Ta2C, (10-10) film, about 11 Å thick, with W for the outermost Ta
functional: rev-vdW-DF2
N(E) within ~0.2 eV of E_F: 0.572 states/eV per atom

γ-AlLiO2
functional: HSE06@PBE
calculated bandgap: 6.29 eV